First-principles data

r2SCAN meta-GGA gives Hf3Ni2Pt2As4 (Pm) a formation enthalpy of -0.82 eV/atom. r2SCAN+U gives Ni2Fe3V(PO4)6 (R3) a formation enthalpy of -2.18 eV/atom. r2SCAN meta-GGA gives Ta3Be2B4 (C2/m) a formation enthalpy of -0.74 eV/atom. r2SCAN meta-GGA gives SrAu2P (I-4m2) a formation enthalpy of -0.75 eV/atom. r2SCAN+U gives CuPd3O6 (Cmmm) a formation enthalpy of -0.66 eV/atom. r2SCAN meta-GGA predicts that ScMgIr (I4mm) has a formation enthalpy of -0.63 eV/atom. r2SCAN meta-GGA gives RbK2CrH6 (Fm-3m) a formation enthalpy of -0.27 eV/atom. r2SCAN+rVV10 predicts that TlBBr3 (P21/c) has a formation enthalpy of -0.70 eV/atom.